First-principles data

Q: What does HSE06 (relaxed in HSE06) give for vacant O site in amorphous In–Ga–Zn oxide (In:Ga:Zn = 1:4:1) (site-averaged) (remark: a learned potential made the glass; not checked against measurements)?
A: The smallest single-jump barrier for the vacancy to move, charge +2 is 0.67 eV.

Q: What does DD-r²SCAN give for the (Y_{Hf}–F_{O}) defect complex in polar orthorhombic hafnium dioxide (Pca2₁, no. 29) (ground-state structure at each charge state q) (remark: not checked against measurements)?
A: The minimum eigenvalue of the elastic dipole tensor P(q = -2), electron chemical potential at the VBM (positive for a defect that expands the host) is 8.3 eV, the intermediate principal double-force moment of the defect (elastic dipole, positive = expansive), charge -2, Fermi level at the top of the valence band is 12.6 eV and the maximum principal elastic dipole, charge -2, EF − E_VBM = 0 (positive for expansion) is 27.7 eV.

Q: What does HSE06 on r²SCAN geometries give for the recoil ejection of GeO from the surface of initially bare Ge(100), with buckled dimers (p(2×2)), then modified (added O: 18.8 per nm²) (kick along the outward normal to the group GeO as a whole with ligands that it shared with its neighbours, which has 3 Ge-O and 1 O-Ge bonds to the surface and whose Ge lies 1.11 Å below the highest atom, 1.28 nm² cell at 0 K) (remark: the same calculation in r2SCAN missed its lab check on differences between elements' cohesive energies)?
A: The E_removal (neutral GeO to infinite separation, unrelaxed) is 11.44 eV.

Task: estimate the r2SCAN meta-GGA result for aluminium antimonide (AlSb) (F4̄3m, no. 216) (shear plane (111), shear direction [112̄], remaining stresses zero) (remark: not checked against measurements).
Answer: engineering shear strain at peak shear stress 35 %

Q: What does r2SCAN meta-GGA give for the (Naᵢ–Hf_{Si}) defect complex in α-quartz silicon(IV) oxide (total magnetic moment 0 μB for q = +1 and 1 μB for q = 0) (remark: one charge is never the lowest (negative U); from an extrapolated curve; such values missed their lab check)?
A: The Franck–Condon relaxation energy in charge state 0 after a vertical transition from charge state +1 is 1.37 eV and the Huang–Rhys factor in charge state 0, starting from the geometry of charge state +1 is 45.

Q: What does HSE06 on r²SCAN geometries give for the aluminum recoil atom in aluminium arsenide (AlAs) (F4̄3m, no. 216) (144-atom simulation box at 0 K, individual trajectory at recoil energy 17.2 eV, 4 bonded As neighbours, impulse along [1 1 0.17] at 28° to the direction towards one of them, Al atom 4.0 Å forward along the recoil axis and 0.5 Å off it) (remark: not checked against measurements)?
A: The trajectory's peak potential energy above that of the defect-free crystal is 13.50 eV.

Q: What does r²SCAN+rVV10 give for the removal of one surface atom as NH3(g) on GaN(101̄0) terminated by one NH₂ per top Ga and one H per top N, loaded with 1.0 HCl/nm² (0.99 nm² surface cell) (remark: not checked against measurements; an upper bound)?
A: The energy required for removal at the least strongly held site found, any ligands being taken from the surface is 0.49 eV.

Q: What does r²SCAN+rVV10 give for the reaction Ge-Se + NH3 → Ge-NH2 + H-Se of one molecule with one Ge-Se bond in glassy GeSe (one site chosen for a low-lying TS, d(Ge–Se) = 2.5 Å, ∠Ge–Se–Ge = 93°, 2 Se on the attacked Ge, 2 Ge on the leaving Se) (remark: barely checked against measurements; a learned potential made the glass; probably about 0.2 eV too low, to judge by coupled cluster on molecules; the attacked bond doesn't fully break)?
A: The transition-state energy relative to the gas-phase molecule and pristine glass is 1.25 eV and the transition-state energy above the molecule's lowest state beside the bond is 1.81 eV.

Q: What does ωB97M-V//ωB97X-D3(BJ) give for the gas-phase dissociative electron attachment e⁻ + Sc(OAc)3 → Sc(OAc)2⁻ + OAc (remark: not checked against measurements)?
A: The thermochemical threshold Eth(0 K) is 5.77 eV.

Q: What does r2SCAN meta-GGA give for an ordered substitutional alloy with Ti occupying 1/16 of the Mo sites in molybdenum (Mo) (Im3̄m, no. 229) (Mo₁₅Ti cell in Pm-3m, no net charge, uniaxial-stress tension in [100], other stress components zero) (remark: not checked against measurements; earlier instabilities weren't tested)?
A: The ideal tensile strength σ_ideal at the first Cauchy stress maximum is 31.4 GPa and the critical engineering strain εc at peak tensile stress is 15 %.

Q: What does HISS give for a regular Al-O bond near the interface of Al2O3 on 4H-SiC(0001) (1.3 Å into the amorphous Al2O3 from interface 1, the Si face, (0001), of 4H-SiC against Al2O3, total charge 0, reaction: Al-O + H2 → Al-H + H-O) (remark: one path at one site in one model; the bonds that change differ from those named; not checked against measurements)?
A: The ETS − EIS is 1.38 eV, the Ea,rev is 0.50 eV and the reaction energy (negative = exothermic) is 0.88 eV.

Task: estimate the ωB97X-D3(BJ) result for the transition state of the gas-phase protolysis GeCl2I2 + HI → GeClI3 + HCl (singlet path).
Answer: magnitude of the imaginary wavenumber 458 1/cm and net Hirshfeld charge on the first reactant moiety 0.06 e

Task: estimate the DFT (PBEsol) result for perovskite BaTiO3 with 1 In for Ti and 1 Ta for Ti in 8 formula units (lowest arrangement found, stress-free, space group Cm, pseudocubic axes a ≤ b ≤ c) (remark: not checked against measurements; includes local shifts around the defects).
Answer: mean Ti polar displacement ⟨ua⟩ 0.075 Å, b component of the average Ti polar displacement 0.075 Å and mean Ti polar displacement ⟨uc⟩ 0.158 Å

Task: estimate the TASK result for near-interface O interstitial in the o-Hf₀.₅Zr₀.₅O₂(100)/a-SiO₂ stack (1.0 Å from interface 2 in a-SiO₂, bonded to 1 O for q = +2 and to 1 Hf + 1 Si for q = -2) (remark: one site in one model; a metastable level in HSE06; includes a wider rearrangement of the stack; the same calculation in HSE06 missed its lab check).
Answer: defect charge transition energy (+1/0) above the valence band edge of orthorhombic Hf₀.₅Zr₀.₅O₂ 2.29 eV

Task: estimate the r2SCAN meta-GGA result for amorphous W₅₀Si₂₀N₃₀ with one added Y atom (relaxation started from the biggest holes in the network, averaged over sites) (remark: not checked against measurements; a learned potential made the glass; an estimate, as the glass settled further at some sites).
Answer: formation energy in the Y-rich limit (bulk Y reference) -1.28 eV

Task: estimate the PBEsol on HSE06 geometries result for the (Hᵢ–Nb_{Zr}) defect complex in monoclinic zirconium oxide (charge +1, spin 1/2, about C1 symmetry, nucleus: Nb with 7 O at 2.05 to 2.21 Å and 1 H at 2.34 Å, part of the defect and with the most spin) (remark: transition-metal guests' couplings missed their lab check; the orbital term is left out, and may be large).
Answer: axial part (A∥ − A_iso)/2 of the niobium-93 hyperfine tensor -88.4 MHz

Q: What does r²SCAN+rVV10 with HSE06 band edges give for a Mnᵢ center in α-arsenic(III) selenide (each chemical potential set to the energy per atom of the pure element) (remark: a lower state may be missing; not checked against measurements)?
A: The defect formation energy with EF halfway between the VBM and CBM is -0.33 eV and the most stable charge state with the Fermi level at midgap is 2 e.

Task: estimate the r2SCAN meta-GGA result for Al substituting for Ni at the coincidence interface of Si-terminated NiSi2(111) with Ta-terminated WC-type TaN(0001) (one solute atom per 0.88 nm², matched at 7:12 surface cells, rotated by 10.9°, TaN strained by -1% and -1%) (remark: not checked against measurements; an idealized interface, with no sites tried inside the TaN).
Answer: E_seg,min (from a substitutional site in bulk NiSi₂, negative if bound) -1.24 eV

Q: What does RPBE on r²SCAN geometries give for Rh diffusing by the vacancy mechanism in niobium(III) nitride (NbN) (P6̄m2, no. 187) (on the Nb sublattice, in a pair with one Nb vacancy) (remark: not checked against measurements; activation energies built on it missed their lab check)?
A: The in-plane migration barrier, (001) plane is 2.85 eV, the upper bound on the migration barrier for three-dimensional diffusion is 3.52 eV and the highest transition-state energy among the impurity hops, referenced to the ground-state impurity–vacancy complex is 2.65 eV.

Task: estimate the TASK on r²SCAN geometries result for InAlP2 (P-4m2) with Se on 6.25% of the P sites (1.4×10²¹ cm⁻³) (ordered alloy, periodic array of neutral dopants, at the undoped r2SCAN lattice, no spin-orbit coupling) (remark: the same calculation in HSE06 missed its lab check).
Answer: rigid-band optical mass m*_opt along c of the undoped crystal at matched electron density 0.381 m_0 and m_opt,⊥c (undoped host, RBA, matched electron concentration) 0.504 m_0

Q: What does DFT (PBEsol) give for the step running along the [010] direction on the (100) facet of nickel (Ni) (Fm3̄m, no. 225) (stepped (301) face without reconstruction, monolayer steps, 5.2 Å terrace width, 9-coordinate Ni atom counting bonds up to 2.94 Å)?
A: The outward relaxation perpendicular to the vicinal surface relative to the bulk-terminated position is 0.01 Å, the mean bond strain with respect to the bulk crystal is -0.4 %, the εd − EF (occupied states only) is -1.80 eV and the atomic magnetic moment is 0.70 Bohr magnetons.

Task: estimate the PBE0-D3(BJ)/SMD//B3LYP-D4 result for the aqueous cleavage of the Al-P bond of AlCl2(H2O)-PH2 (a cluster model of AlP) by HF (3 further explicit waters, etchant at 1 mol/L, a path on which the metal first binds the new group) (remark: this method missed its lab check; includes the metal's uptake of water; the metal may hold too few waters).
Answer: Gibbs energy change ΔG for forming the prereaction complex from the separated reactants at 25 °C -4.7 kJ/mol, TS1 free energy relative to the separate reactants at 25 °C (3 H transfers) 9.0 kJ/mol, Gibbs free energy of Int-1 referenced to reactants at infinite separation, bond whole, no new group besides water on the metal, T = 25 °C -62.3 kJ/mol, relative Gibbs energy of TS2 (Al-F formation and H transfer, 25 °C, separated reactants = 0) -7.0 kJ/mol, Gibbs energy of the 2nd intermediate with respect to the infinitely separated reactants at 25 °C (bond retained, new group other than water coordinated to the metal) -83.9 kJ/mol and free energy of the product complex with respect to the isolated reactants at 25 °C -110.3 kJ/mol

Task: estimate the RPBE on r²SCAN+rVV10 geometries result for tetragonal P4mm BaTiO₃ (001) grown on a SrO-terminated SrRuO₃(001) bottom electrode and capped with a Pd(001) top electrode, in short circuit (slab of 17 cation planes, TiO₂-terminated, cubic perovskite SrRuO₃ and fcc Pd strained to fit the film, sharp single-domain model, P directed toward the bottom interface after spontaneous reversal of the starting upward P) (remark: not checked against measurements; sensitive to spin; a band edge is near the Fermi level in r2SCAN+rVV10, so carriers may spill into the film).
Answer: through-thickness electric field in the film (positive along P, negative against it) -1.0 MV/cm

Q: What does RPBE on rescaled r²SCAN geometries give for F bound to the C vacancy in molybdenum hemicarbide (Mo₂C) (Pbcn, no. 60) (remark: not checked against measurements)?
A: The log10 of the vacancy concentration per host atom required to trap 50% of the F at 100 °C is -9.3, the log10 of the vacancy concentration per host atom required to trap 50% of the F at 400 °C is -5.0 and the log10 of the vacancy concentration per host atom required to trap 50% of the F at 800 °C is -3.0.